Computed values

L12 Cu₃Ag, (1 1 0) facet
functional: r2SCAN
surface energy: 1.46 J/m2

Mg₃TeSe₂ in Cc, #9
functional: r2SCAN
calculated least direct gap: 2.98 eV

Mg₂MnPd₆ in Pnma, #62
functional: r2SCAN
volume: 15.2 Å³/atom

Ba₅Sb₄ in Cmce, #64
functional: r2SCAN
volume: 41.6 Å³/atom